Computed values

[LAK on r²SCAN geometries] bulk InAs (F-43m) in which 1.56% of the arsenic sites are occupied by tin (impurity density 2.8×10²⁰ cm⁻³), periodic array of neutral dopants, at the undoped r2SCAN+rVV10 lattice, no spin-orbit coupling (remark: not checked against measurements; its carriers are neither clearly free nor bound): band velocity ratio to the undoped crystal, valence band, unfolded from the dopant superlattice, at the one-hole-per-dopant level = 0.81, retained spectral weight of the unfolded valence band at the energy corresponding to one hole per dopant = 53 %, valence-band weight on Sn at the depth one hole per dopant would empty the band to = 16 %, share of the band on the replaced atom before doping, valence band, at the level that one hole per dopant would reach = 1.1 %
[HSE06 on r²SCAN geometries] MgZnO2(Pmc21):Al_Mg 12.5%, 2.6×10²¹ cm⁻³, ordered alloy, periodic array of neutral dopants, at the undoped r2SCAN lattice, no spin-orbit coupling (remark: not checked against measurements): Fermi-surface band velocity as a fraction of the undoped band's, corrected for folding by the dopant superlattice = 1.05, unfolded spectral weight at the Fermi level = 98 %, site-projected band weight on Al (Fermi surface) = 1.7 %, contribution of the replaced host atom to the band at the Fermi surface before doping = 1.1 %
[r2SCAN meta-GGA] GaAlAs2 (P-4m2) with Be on 6.25% of the Al sites (6.8×10²⁰ cm⁻³), ordered alloy, periodic array of neutral dopants, at the undoped r2SCAN lattice, no spin-orbit coupling (remark: not checked against measurements): Fermi-surface band velocity as a fraction of the undoped band's, corrected for folding by the dopant superlattice = 1, unfolded spectral weight at the Fermi level = 98 %, site-projected band weight on Be (Fermi surface) = 0.8 %, contribution of the replaced host atom to the band at the Fermi surface before doping = 0.5 %
[r2SCAN meta-GGA] ZnO (P63mc) with As on 1.39% of the Zn sites (5.9×10²⁰ cm⁻³), periodic array of neutral dopants, at the undoped r2SCAN lattice, site symmetry m, no spin-orbit coupling (remark: not checked against measurements; another form is close in energy, and other methods may prefer it): Fermi-surface band velocity as a fraction of the undoped band's, corrected for folding by the dopant superlattice = 0.94, unfolded spectral weight at the Fermi level = 93 %, site-projected band weight on As (Fermi surface) = 1.4 %, contribution of the replaced host atom to the band at the Fermi surface before doping = 0.6 %
[LAK on r²SCAN geometries] bulk InSb (F-43m) in which 3.12% of the antimony sites are occupied by germanium (impurity density 4.5×10²⁰ cm⁻³), periodic array of neutral dopants, at the undoped r2SCAN+rVV10 lattice, no spin-orbit coupling (remark: not checked against measurements): Fermi-surface band velocity as a fraction of the undoped band's, corrected for folding by the dopant superlattice = 1, unfolded spectral weight at the Fermi level = 98 %, site-projected band weight on Ge (Fermi surface) = 2.8 %, contribution of the replaced host atom to the band at the Fermi surface before doping = 2.4 %
[r2SCAN meta-GGA] ZnTe:Sb (F-43m, [Sb] = 1.1×10²¹ cm⁻³, 6.25% of the Te sublattice), periodic array of neutral dopants, at the undoped r2SCAN+rVV10 lattice, no spin-orbit coupling (remark: not checked against measurements; the mass is rough, as the band is strongly mixed): Fermi-surface band velocity as a fraction of the undoped band's, corrected for folding by the dopant superlattice = 1.03
[HSE06 on r²SCAN geometries] AlP:C (F-43m, [C] = 1.5×10²¹ cm⁻³, 6.25% of the P sublattice), periodic array of neutral dopants, at the undoped r2SCAN lattice, no spin-orbit coupling (remark: not checked against measurements): Fermi-surface band velocity as a fraction of the undoped band's, corrected for folding by the dopant superlattice = 0.99, unfolded spectral weight at the Fermi level = 95 %, site-projected band weight on C (Fermi surface) = 2.8 %, contribution of the replaced host atom to the band at the Fermi surface before doping = 5.2 %
[HSE06 on r²SCAN geometries] P-4m2 GaAlAs2 doped with 1.4×10²¹ cm⁻³ Zn (12.5% of the Ga sites), ordered alloy, periodic array of neutral dopants, at the undoped r2SCAN lattice, no spin-orbit coupling (remark: not checked against measurements): Fermi-surface band velocity as a fraction of the undoped band's, corrected for folding by the dopant superlattice = 1, unfolded spectral weight at the Fermi level = 87 %, site-projected band weight on Zn (Fermi surface) = 4.1 %, contribution of the replaced host atom to the band at the Fermi surface before doping = 1.9 %
[TASK on r²SCAN geometries] GaAlAs2 (P-4m2) doped with cadmium to 3.4×10²⁰ cm⁻³ (3.12% of the gallium sites), ordered alloy, periodic array of neutral dopants, at the undoped r2SCAN lattice, no spin-orbit coupling (remark: not checked against measurements): Fermi-surface band velocity as a fraction of the undoped band's, corrected for folding by the dopant superlattice = 0.90, unfolded spectral weight at the Fermi level = 78 %, site-projected band weight on Cd (Fermi surface) = 4.2 %, contribution of the replaced host atom to the band at the Fermi surface before doping = 0.4 %
[LAK on r²SCAN geometries] bulk InAs (F-43m) in which 3.12% of the arsenic sites are occupied by tin (impurity density 5.6×10²⁰ cm⁻³), periodic array of neutral dopants, at the undoped r2SCAN+rVV10 lattice, no spin-orbit coupling (remark: not checked against measurements; the mass is rough, as the band is strongly mixed): Fermi-surface band velocity as a fraction of the undoped band's, corrected for folding by the dopant superlattice = 1
[TASK on r²SCAN geometries] heavily nitrogen-doped 4H-SiC (P6_3mc) with 0.781% silicon-site substitution (3.8×10²⁰ cm⁻³), periodic array of neutral dopants, site beside 4 C (quasi-cubic), at the undoped r2SCAN lattice, site symmetry m, no spin-orbit coupling (remark: not checked against measurements; another form is close in energy, and other methods may prefer it): conduction band velocity renormalization v/v_undoped at the nominal Fermi level for one electron per dopant (corrected for Brillouin-zone folding) = 0.91, unfolded conduction-band spectral weight at the Fermi level expected for one electron per dopant = 83 %, nitrogen admixture in the conduction band at the level reached if each dopant gave one electron = 3.3 %, replaced-atom character of the undoped conduction band at the energy corresponding to a filling of one electron per dopant = 0.4 %
[TASK on r²SCAN geometries] BP:Ge (F-43m, [Ge] = 2.7×10²¹ cm⁻³, 6.25% of the B sublattice), periodic array of neutral dopants, at the undoped r2SCAN lattice, no spin-orbit coupling (remark: not checked against measurements): Fermi-surface band velocity as a fraction of the undoped band's, corrected for folding by the dopant superlattice = 1.02, unfolded spectral weight at the Fermi level = 88 %, site-projected band weight on Ge (Fermi surface) = 8.2 %, contribution of the replaced host atom to the band at the Fermi surface before doping = 2.3 %